Computed values

When Ca3Y3AgTe8 (space group R-3m) is calculated with r2SCAN+rVV10, the VBM-referenced center of mass of the occupied Te 5p partial DOS is -2.94 eV.
We ran r2SCAN on Zr₅CP₃ (space group P6₃/mcm) and found that its reflectance at 450 nm is 47 %, its reflectance at 550 nm is 54 %, its reflectance at 633 nm is 56 % and its reflectance at 650 nm is 56 %.
When the thorium ruthenium boride ThRu₃B₂ (space group P6/mmm) is calculated with r2SCAN, the worst-axis ρ0λ is 15.2 ×10⁻¹⁶ Ω m².
When the barium iron oxide Ba₂FeO₄ (space group P2₁/c) is calculated with r2SCAN+U shifted to the HSE06 gap, the refractive index at 589 nm for light polarized nearly perpendicular to the ab plane is 2.08, the b-axis refractive index at 589 nm is 2.22 and the index of refraction at 4° to the a-axis for a wavelength of 589 nm is 2.34.
We ran r2SCAN+U on Cs2LiMnO4 (space group Cmc21) and found that its first-order pressure coefficient of the electronic gap is 5.8 meV/GPa, its theoretical hydrostatic deformation potential of the gap (dE_g/dlnV) is -0.19 eV, its theoretical volume deformation potential of the minimum direct band gap is 0.09 eV, its d ln μ/d ln V of the magnetic moment μ is 0.05 and its incompressibility K is 32.5 GPa.
We ran r2SCAN on HfCo4Si2 (space group P42/mnm) and found that its size of the spin moment per cobalt atom with spin-orbit interaction included is 1.45 μB and its net spin moment with SOC is 5.39 μB per formula unit.
We ran r2SCAN on ZrWAl (space group Imma) and found that its N(EF) including spin-orbit coupling is 0.79 per eV per atom and its SOC-corrected cohesive energy is 5.88 eV/atom.
When intermetallic SrCa₂Zn (space group P4mm) is calculated with r2SCAN, the CIE L* is 87, the CIELAB red-green coordinate a* is -2, the b* (CIELAB color) is 22 and the chroma C* is 22.
We ran r2SCAN+rVV10 on ThP₂S₆ (space group P4₂/m) and found that its bulk modulus B0 is 24 GPa.
We ran r2SCAN on Zr4Zn3In (space group P4/mmm) and found that its real part of the dielectric function at 633 nm is 4.9 and its imaginary part of the dielectric function at 633 nm is 24.
When the rubidium lithium titanium oxide RbLiTiO₃ (space group Cmcm) is calculated with r2SCAN, the V/N is 13.2 Å^3/atom.
We ran r2SCAN on intermetallic ScPdPtAl (space group F4̄3m) and found that its Al 3p orbital occupancy per atom is 2.4 and its Al 3p-band center vs. EF (occupied states) is -3.59 eV.
We ran r2SCAN+rVV10 on phosphorus (space group Pmna) and found that its formation enthalpy is 0.02 eV/atom. Experimentally, P (red) has a formation enthalpy of -18 kJ/mol (298 K).
When the molybdenum chromium silicide MoCr₂Si₆ (space group C222) is calculated with r2SCAN, the hole mass parallel to the c-axis is 0.67 m_0, the a-axis hole effective mass is 0.93 m_0 and the hole eff. mass (b direction) is 1.1 m_0.
We ran r2SCAN on Mn3Rh (space group I4/mmm) and found that its unscreened Drude ħω_p is 2.81 eV, its smallest principal Drude plasma energy ħω_p is 2.24 eV, its lowest bulk plasmon energy is 10.56 eV, its solar absorptance αs (opaque) is 42 %, its light transmittance τv of a 10 nm layer is 16 % and its hyperbolic bandwidth is 0.00 eV.
We ran r2SCAN shifted to the HSE06 gap+SOC on the bismuth tantalum oxide BiTa₇O₁₉ (space group P6₃22) and found that its direct absorption onset at α = 1 μm⁻¹ is 4.10 eV, its theoretical absorption threshold measured from the band-gap energy is 0.01 eV, its direct absorption onset at α = 10 μm⁻¹ is 4.21 eV, its direct optical absorption coefficient α at λ = 589 nm is 0.00 per μm and its theoretical maximum power conversion efficiency of a 0.5 μm thick solar cell from direct absorption is 0.0 %.